{"compound": "amorphous InGaZnO_x (In/Ga/Zn molar ratio 2/3/1)", "system": "O atom (bonded to 1 In, 1 Ga and 1 Zn; 2.72 Å from the defect) at interstitial H (charge -1; as a hydroxyl; nearest metals Ga at 2.5 Å, In at 2.7 Å, Ga at 2.9 Å, In at 2.9 Å and Ga at 3.1 Å)", "method": "LAK on r2SCAN geometries", "remark": "such values missed their lab check; a learned potential made the glass; metals trap two of the electrons, and in HSE06 such forms are almost never as stable as charge +1", "nuclear quadrupole coupling constant C_Q of ¹⁷O [MHz]": 3.92}